DFT-PBEsol run on Co2Pd in P-3m1 finished: formation energy = 0.09 eV per atom
MACE-MPA-0+D3(BJ) (machine-learned potential) run on Sc3SbSe2Te4 in Pm finished: formation energy = -1.07 eV per atom
DFT (r2SCAN) run on In2B2N3P in Imm2 finished: formation energy = -0.04 eV per atom
SCAN run on Sb2Au2Sn in P3m1 (remark: doubtful: it includes the strain energy of another functional's geometry) finished: formation energy = -0.02 eV per atom